First-principles data

Ba4 O1 P2 (space group No. 61) by hybrid DFT (HSE06) => calculated E_g 1.72 eV
Ir1 Ni3 Y2 (213̄1) surface (space group No. 166), non-spin-polarized by DFT (PBEsol) => surface energy 1.88 J/m²